When Sb2SeTe2 in R3m is calculated with DFT (LDA), the conduction-band effective mass is 0.10 m_e.

When a substitutional aluminum atom in silicon-III (1 in 32) is calculated with DFT-r2SCAN, the computed energy gap between occupied and unoccupied states is 0.000 eV.

We ran DFT-PBE on the (010) surface of IrPt in Pmmn (7.7 Å film) and found that its E_vac − E_F is 5.5 eV.

We ran DFT-PBEsol on a neutral Si-on-C antisite in Si4GeC3 in P-43m (32-atom cell) and found that its mean outward relaxation of the nearest neighbours around the defect is 0.324 angstrom and its maximum host-atom displacement is 0.338 angstrom.

We ran PET-OMat-S (machine-learned potential) on the (111) surface of nickel disilicide in Fm-3m (9.3 Å film) and found that its γ_surf is 1.1 J m⁻².

We ran DFT-PBEsol on a neutral copper-on-niobium antisite defect in sulvanite copper niobium sulfide in P-43m (32-atom cell) and found that its computed widest band gap in the vicinity of the Fermi level is 1.148 eV and its computed energy gap between occupied and unoccupied states is 0.000 eV.

When a neutral phosphorus-on-gallium antisite defect in Al5As3GaP3 in P3m1 (48-atom cell) is calculated with DFT-r2SCAN, the mean outward relaxation of the nearest neighbours around the defect is 0.022 angstrom and the maximum host-atom displacement is 0.048 angstrom.

We ran MACE-MPA-0 (machine-learned potential) on MgCd2ZnS4 in Amm2 and found that its Θ_D (elastic) is 240.3 K.